DFT results

Task: estimate the r²SCAN+D3(BJ)-ATM result for cubic BaCa₃O₄ in #221.
Answer: mean electronic relative permittivity 3.661, long-wavelength refractive index (mean over directions) 1.913 and birefringence (extraordinary less ordinary index) 0.000

Task: estimate the DFT-PBEsol result for TiNiCo4 in F-43m.
Answer: volume 11.4 Å³/atom

Task: estimate the MACE-MPA-0 (machine-learned potential) result for tetragonal SrMg₂La in #123.
Answer: energy of formation -0.08 eV/atom

Q: What does vdW-DF2 give for monoclinic lead metatantalate in #12?
A: The mean electron mass is 1.13 m_e.

Task: estimate the DFT (LDA) result for orthorhombic Au₂AgAl in #71 (remark: doubtful: it includes the strain energy of another functional's geometry).
Answer: energy of formation -0.25 eV/atom

Task: estimate the rev-vdW-DF2+U result for NaCoO2 in P4/nmm (remark: not the ground state).
Answer: largest spin moment on one atom 3.047 μB

Task: estimate the r²SCAN+SOC result for orthorhombic WRuRhPt in #47.
Answer: energy of formation -0.18 eV/atom

Q: What does DFT-PBEsol give for orthorhombic MgCd₃SeTe₃ in #25 (+2% strain along the [010] axis, no transverse cell relaxation)?
A: The energy relative to the unstrained cell is 2.644 meV/atom and the uniaxial stress, positive in tension is 1.302 GPa.